First-principles data

With transition-state theory on r2SCAN+rVV10, we obtain for the reaction CHO2* → CHO* + O* at a full inhibitor layer of HCOOH (bound by HCOOH → CHO2* + ½ H2; 7.2 per nm²) on clean Mo(110) surface (slab cell with a surface area of 1.54 nm²) (remark: this method missed its lab check on layers' densities and losses; the product can fall back, so it assumes a further step that takes 1 s; the products may lie far above their lowest places; with estimated vibrations) a log10 of the net turnover frequency in s⁻¹ at 150 °C, neglecting competing reactions of -18.4, a log10 of the net turnover frequency in s⁻¹ at 250 °C, neglecting competing reactions of -14.9, a log10 of the net turnover frequency in s⁻¹ at 350 °C, neglecting competing reactions of -12.6 and a log10 of the net turnover frequency in s⁻¹ at 450 °C, neglecting competing reactions of -10.9.
With transition-state theory on r2SCAN+rVV10, we obtain for the reaction Ru(CO)3(tmm·H)* + H2 → RuH(CO)3* + tmm·H2 on a-Al2O3 (7.2 OH/nm²) after the reaction O-H* + Ru(tmm)(CO)3 → O-Ru(CO)3(tmm·H)* (1.11 nm² surface unit cell, gas-phase pressure of 10 Pa) (remark: not checked against measurements; one patch of a glass that a learned potential made; the precursor's own reaction is doubtful; the slab has a lower form) a log10 of the net turnover frequency in s⁻¹ at 150 °C, neglecting competing reactions of -12.0, a log10 of the net turnover frequency in s⁻¹ at 250 °C, neglecting competing reactions of -9.1, a log10 of the net turnover frequency in s⁻¹ at 350 °C, neglecting competing reactions of -7.1 and a log10 of the net turnover frequency in s⁻¹ at 450 °C, neglecting competing reactions of -5.7.